First-principles data

The reaction O-H* + MoF6 → O-MoF5* + HF on OH-terminated 4H-SiC(0001) (one OH per surface Si atom) (at a gas pressure of 10 Pa, in a 0.98 nm² simulation cell) was studied in transition-state theory on r²SCAN+rVV10 (remark: this method missed its lab check on sticking probabilities; a higher saddle may lie on the way; an electron probably moves on adsorption; on the hexagonally stacked one of this polytype's two terraces), where its Arrhenius activation energy of the reaction from the adsorbed state (250 °C) equals 0.17 eV, its log10 of the prefactor of the reaction from the adsorbed state in s⁻¹ (250 °C) equals 9.9 and its log10 of the rate constant of the reaction from the adsorbed state in s⁻¹ (250 °C) equals 8.3.

Within LC-ωPBE-D3(BJ)/SMD//B3LYP-D4, H3O⁺-mediated Ga–Sb bond hydrolysis in Ga(OH)2(H2O)–SbH2 (GaSb cluster model) in aqueous solution (with 3 extra water molecules treated explicitly, 1 mol L⁻¹ etchant, via hydrolysis) (remark: this method missed its lab check; the metal has fewer neighbors than in many solids, so may react far more easily than its film; the metal may hold too few waters; ωB97M-V's barriers on metals are below measured ones) is found to have a Gibbs energy barrier at 25 °C (largest rise from the reactants or any minimum reached first) of 77.5 kJ/mol and a log10 of the Eyring rate per bond in s⁻¹ (25 °C, 1 mol/L of etchant) of -0.8.

Within r²SCAN-D4/SMD//B3LYP-D4, H3O⁺-mediated Si–O bond hydrolysis in Si(OH)3–OSi(OH)3 (SiO2 cluster model) in aqueous solution (1 further explicit water, etchant at 1 mol/L, associative path) (remark: this method missed its lab check; the change with temperature is unreliable; with so few waters the separated reactants lie too high, so the etchant seems too reactive) is found to have a log10 of the Eyring rate per bond in s⁻¹ (80 °C, 1 mol/L of etchant) of -0.9 and a log10 of the Eyring rate per bond in s⁻¹ (160 °C, 1 mol/L of etchant) of 0.2.

Within HSE06 on r²SCAN geometries, a Ga atom (bonded to 4 O; 3.72 Å from the defect) at interstitial H (charge +1; as a hydroxyl; nearest metals In at 2.5 Å, In at 2.5 Å, Zn at 2.6 Å, In at 2.7 Å and In at 2.7 Å) in low-density amorphous InGaZnO4 (4.75 g/cm³) (remark: such values missed their lab check; a learned potential made the glass; the sign means little, as η is near 1) is found to have a quadrupole coupling C_Q of ⁷¹Ga of 8.2 MHz.

Sn_i diffusion in zircon-type HfSiO4 (path: the lowest for long-range travel along one line, charge +4) was studied in HSE06 (remark: a rival form or path lies close; not checked against measurements), where its lowest principal value of the saddle's elastic dipole less the ground state's orientation average (positive if it expands the crystal) equals -12.3 eV, its middle principal value of the saddle's elastic dipole less the ground state's orientation average (positive if it expands the crystal) equals -1.0 eV and its highest principal value of the saddle's elastic dipole less the ground state's orientation average (positive if it expands the crystal) equals 12.2 eV.

Site-exchange disorder in Al3 Ta1 (#139) (tetragonal D022, degree of long-range order 0.75 on a scale from 0 for random to 1 for ordered) was studied in LDA on PBEsol geometries, where its density of states at the Fermi level equals 0.36 states/(eV atom) and its energy above the perfect crystal equals 0.128 eV/atom.

Within harmonic free energies on optB88-vdW//rev-vdW-DF2, the Si-terminated (210) surface of HfSi (indexed with b < c < a) with a layer of adsorbed Cl atoms (lateral cell area: 1.07 nm²) (remark: not checked against measurements; rough, and ignores reactions; a lower bound, as no denser layer was counted) is found to have an equilibrium coverage (200 °C, under 10 Pa of Cl2) of 9.4 per nm², an equilibrium coverage (300 °C, under 10 Pa of Cl2) of 9.4 per nm² and an equilibrium coverage (400 °C, under 10 Pa of Cl2) of 9.4 per nm².

Within r²SCAN, H_i defect in amorphous In-Ga-Zn oxide, cation ratio In:Ga:Zn = 5:1:6 (mean over sites, EF = E_CBM, vs. ½H2) (remark: a learned potential made the glass; not checked against measurements) is found to have a formation energy (charge +1) of -1.08 eV and a formation energy (charge -1, counting only the hydride at -1) of 1.32 eV.

Within scalar-relativistic ωB97M-V, a two-atom system of uncharged Mo and Sb in free space (lowest electronic state found, relative to the separated-atom limit) (remark: not checked against measurements) is found to have an interaction energy (0.8 Å apart) of 608.1 eV, an interaction energy (0.9 Å apart) of 379.4 eV, an interaction energy (1 Å apart) of 246.9 eV, an interaction energy (1.1 Å apart) of 164.3 eV, an interaction energy (1.2 Å apart) of 110.1 eV and an interaction energy (1.3 Å apart) of 74.02 eV.

an O dangling bond with a single Al back neighbor near the interface of an amorphous Al2O3 film on monolayer WSe2 (1.0 Å into the amorphous Al2O3 from interface 2, Fermi level at the VBM of monolayer WSe2, against H2 molecules) was studied in HSE06+D3(BJ) (remark: one site in one model; not converged with the cell's size; not checked against measurements), where its formation energy from the H-passivated site (charge +1) equals 3.00 eV.

Within r²SCAN, an O atom (neighbours Zn at 1.87 Å (which has 5 O), Zn at 1.89 Å (4 O), Zn at 1.93 Å (4 O); 2.31 Å from the defect) at interstitial H (charge 0; as H on metal; nearest metals Zn at 1.8 Å, Zn at 1.9 Å, Zn at 2.8 Å, Zn at 3.1 Å and Ga at 3.3 Å) in Ga-Zn-O in the amorphous phase (Ga:Zn at. ratio 2:1) (remark: a learned potential made the glass; this form is never the stable one in HSE06) is found to have a net s spin on the atom (in its PAW sphere) of 0.008 electrons and a net p spin on the atom (in its PAW sphere) of 0.183 electrons.

The 24 Zn atoms in amorphous 1:3:2 indium-gallium-zinc oxide (undefected host, quenched structure no. 1) was studied in r²SCAN (remark: such values missed their lab check; a learned potential made the glass), where its mean size of the quadrupole coupling C_Q of ⁶⁷Zn (over all) equals 21.4 MHz, its mean size of the quadrupole coupling C_Q of ⁶⁷Zn (over the 19 bonded to 4 O) equals 22.2 MHz and its mean size of the quadrupole coupling C_Q of ⁶⁷Zn (over the 5 bonded to 5 O) equals 18.4 MHz.

the reaction SiHF* → SiH* + F* on Si-terminated MnP-type RhSi(011) (axes b < a < c) was studied in harmonic transition-state theory on r²SCAN+rVV10//rev-vdW-DF2 (remark: the same calculation in rev-vdW-DF2 missed its lab check on barriers), where its log10 of the forward rate constant in s⁻¹ (200 °C) equals 7.2, its log10 of the forward rate constant in s⁻¹ (300 °C) equals 8.2, its log10 of the forward rate constant in s⁻¹ (400 °C) equals 8.8 and its log10 of the backward rate constant in s⁻¹ (300 °C, per site at unit coverages) equals 7.8.

Within r²SCAN, As1 Ni1 Pd1 (#189) (relaxed using the r2SCAN functional) is found to have a mean Fermi velocity of 4.17 ×10⁵ m/s.

Within RPBE//r²SCAN+rVV10, the etch step *CoF + *F → CoF2(g) (the Co is an adatom, and takes F from the terrace) on Co(0001) with 4.8 F per nm² on its terrace (0.84 nm² cell) (remark: not checked against measurements; the initial surface has a lower form) is found to have a reaction energy (to the adsorbed products, before desorption) of -0.05 eV.

Within r²SCAN+rVV10, initially bare AlN(10-10), after replacing 3.2 N per nm² by 3 Cl each (0.93 nm² cell) is found to have a number of broken back bonds in the cell of 0.0.

Within RPBE on r²SCAN+rVV10 geometries, single Rh atom on free-standing ML 1H-WS2 with one empty S column (remark: the same calculation in r2SCAN+rVV10 missed its lab check) is found to have a binding energy (at its deepest site, against the free atom, positive if bound) of 3.77 eV, an energy relative to the free atom (at the transition state for passing through) of -0.10 eV, an energy relative to an adatom on the pristine sheet (at its deepest site) of -1.72 eV and an energy relative to an adatom on the pristine sheet (at the transition state for passing through) of 1.95 eV.

Within ωB97M-V//PBE0-D3(BJ), the gas-phase reaction AuMe3(CNMe) → AuMe3 + CNMe (CNMe: methyl isocyanide) (remark: this method missed its lab check) is found to have a bond dissociation enthalpy at 298 K of 133.0 kJ/mol, a Gibbs energy of reaction at 298 K and 1 bar of 90 kJ/mol, a Gibbs energy of reaction at 500 K and 1 bar of 59 kJ/mol and a Gibbs energy of reaction at 700 K and 1 bar of 29 kJ/mol.

Within RPBE-D3//r²SCAN+rVV10, adsorption system of SiF4 on hydroxylated ZrO2(-111) (monoclinic phase), 4.5 bridging OH nm^-2 (molecularly adsorbed at 0.75 per nm²) (remark: not checked against measurements; a bond of the surface opens) is found to have an adsorption energy (negative if bound) of -1.61 eV.

Si$_{2}$Cl$_{6}$* ⟶ SiCl$_{2}$SiCl$_{3}$* + Cl* at the Si-terminated (011) facet of IrSi (lattice constants b < a < c) was studied in rev-vdW-DF2 (remark: this method missed its lab check), where its activation barrier from the adsorbed reactant equals 0.68 eV and its energy of the transition state relative to the gas-phase reactant equals 0.12 eV.

Nb_Hf in ferroelectric orthorhombic HfO2 was studied in r²SCAN (remark: the spin is unsure), where its unpaired electrons (charge +1) equals 0.0, its unpaired electrons (charge 0) equals 1, its unpaired electrons (charge -1) equals 2, its unpaired electrons (charge -4) equals 1, its unpaired electrons (charge -5) equals 0.0 and its local moment on the Nb atom (charge 0, in its PAW sphere) equals 0.77 μB.

Within ωB97X-D3(BJ), gaseous HCN⁺ (doublet, cation of: hydrogen cyanide) is found to have a C-H distance of 1.095 Å, a C-N distance of 1.207 Å and a H-C-N angle of 180 degrees.

Within a collision-limit estimate on ωB97M(2)//PBE0-D3(BJ) with Lindemann falloff, the gas-phase reaction Pt(acac)2 → Pt(acac) + acac (acac: acetylacetonate) (remark: not checked against measurements) is found to have a log10 of an upper bound on the rate constant in s⁻¹ (300 °C, in 100 Pa of N2) of -21.3.

the gas-phase reaction Hf(NH2)2(NMe2)2 → Hf(NH2)(NMe2)2 + NH2 was studied in r²SCAN-D4//PBE0-D3(BJ) (remark: not checked against measurements), where its bond dissociation enthalpy at 298 K equals 418.8 kJ/mol.